## hexagonal La2O3 (P-3m1, no. 164), (Si(La) + F(O)) complex, charge +1, spin 1/2, on the O site with 6 La at a mean 2.73 Å, about C1 symmetry, nucleus: Si with 4 O at 1.65 to 1.68 Å, part of the defect, 3.97 Å from the atom with the most spin
r²SCAN on HSE06 geometries results
remark: this charge is never the stable one; the cell is far too small for this state; the isotropic part lacks core polarization
Si-29 contact hyperfine constant: -14.1 MHz
axial spin-dipolar term b of the ²⁹Si A-tensor (A∥ = a_iso + 2b): -0.33 MHz

## Si, (Se(Si) + N(Si)) complex, charge 0, spin 1/2, about C3v symmetry, nucleus: Si with 1 N at 1.83 Å and 3 Si at 2.36 to 2.43 Å, 4.62 Å from the atom with the most spin, mean of 3 alike
r²SCAN on HSE06 geometries results
remark: the cell is far too small for this state; sensitive to the k-mesh; rough, as it's sensitive to the k-mesh; the isotropic part lacks core polarization
Si-29 contact hyperfine constant: -6.27 MHz
axial spin-dipolar term b of the ²⁹Si A-tensor (A∥ = a_iso + 2b): -1.27 MHz

## 4H-SiC, (Si(C) + Mg(Si)) complex, 4H polytype, charge +3, spin 1/2, on the quasi-cubic site of C and the quasi-cubic site of Si, about Cs symmetry, nucleus: Si with 4 C at 1.88 to 1.93 Å, 2.93 Å from the atom with the most spin
PBEsol on HSE06 geometries results
remark: the isotropic part lacks core polarization
Si-29 contact hyperfine constant: -21.3 MHz
axial spin-dipolar term b of the ²⁹Si A-tensor (A∥ = a_iso + 2b): -1.60 MHz

## zinc-blende Si0.5Ge0.5, point defect Cr(Si), an ordered alloy, charge 0, spin 1, about Td symmetry, nucleus: Si with 4 Ge at 2.40 Å, 7.86 Å from the atom with the most spin, mean of 12 alike
HSE06 hybrid DFT results
remark: may be spin-contaminated; the isotropic part lacks core polarization
Si-29 contact hyperfine constant: 2.21 MHz
axial spin-dipolar term b of the ²⁹Si A-tensor (A∥ = a_iso + 2b): 0.69 MHz

## monoclinic HfO2 (P21/c, no. 14), (Ta(Hf) + Si(Hf)) complex, charge 0, spin 1/2, about C1 symmetry, nucleus: Si with 3 O at 1.67 to 1.70 Å, part of the defect and with the most spin
r²SCAN on HSE06 geometries results
remark: the isotropic part lacks core polarization
Si-29 contact hyperfine constant: -1697 MHz
axial spin-dipolar term b of the ²⁹Si A-tensor (A∥ = a_iso + 2b): -58.9 MHz

## quartz (SiO2) (P3221, no. 154), (Hf(Si) + C(Si)) complex, charge +1, spin 1/2, about C1 symmetry, nucleus: Si with 4 O at 1.60 to 1.62 Å, 3.38 Å from the atom with the most spin
HSE06 hybrid DFT results
remark: the isotropic part lacks core polarization
Si-29 contact hyperfine constant: 1.33 MHz
axial spin-dipolar term b of the ²⁹Si A-tensor (A∥ = a_iso + 2b): -0.53 MHz

## ZrSiO4 (I41/amd, no. 141), (Va(O) + Va(O)) complex, charge -3, spin 1/2, about C1 symmetry, nucleus: Si with 3 O at 1.70 to 1.73 Å, 2.75 Å from the atom with the most spin
PBEsol on HSE06 geometries results
remark: the isotropic part lacks core polarization
Si-29 contact hyperfine constant: 12.3 MHz
axial spin-dipolar term b of the ²⁹Si A-tensor (A∥ = a_iso + 2b): -6.36 MHz

## β-Si3N4, (Ti(Si) + B(Si)) complex, charge 0, spin 1/2, about Cs symmetry, nucleus: Si with 4 N at 1.70 to 1.78 Å, 1.78 Å from the atom with the most spin
DD-PBE0 on HSE06 geometries results
remark: the isotropic part lacks core polarization
Si-29 contact hyperfine constant: 25.0 MHz
axial spin-dipolar term b of the ²⁹Si A-tensor (A∥ = a_iso + 2b): 0.35 MHz

## c-BN, (Va(B) + Si(B)) complex, charge 0, spin 1, about Cs symmetry, nucleus: Si with 4 N at 1.62 to 1.72 Å, part of the defect, 4.0 Å from the atom with the most spin
DD-PBE0 on HSE06 geometries results
remark: the isotropic part lacks core polarization
Si-29 contact hyperfine constant: -0.68 MHz
axial spin-dipolar term b of the ²⁹Si A-tensor (A∥ = a_iso + 2b): 0.27 MHz

## α-Al2O3, (Si(Al) + Ge(Al)) complex, charge +1, spin 1/2, about C1 symmetry, nucleus: Si with 6 O at 1.73 to 1.88 Å, part of the defect, 3.69 Å from the atom with the most spin
DD-PBE0 on HSE06 geometries results
remark: this charge is never the stable one; the isotropic part lacks core polarization
Si-29 contact hyperfine constant: -14.1 MHz
axial spin-dipolar term b of the ²⁹Si A-tensor (A∥ = a_iso + 2b): -0.78 MHz

## HfSiO4 (I41/amd), Si on Hf's site next to Y on Hf's site, charge 0, spin 1/2, about Cs symmetry, nucleus: Si with 5 O at 1.72 to 1.83 Å and 1 Si at 2.51 Å, part of the defect, 2.72 Å from the atom with the most spin
HSE06 hybrid DFT results
remark: a lower, rearranged state exists; the isotropic part lacks core polarization
Si-29 contact hyperfine constant: 0.19 MHz
axial spin-dipolar term b of the ²⁹Si A-tensor (A∥ = a_iso + 2b): -0.54 MHz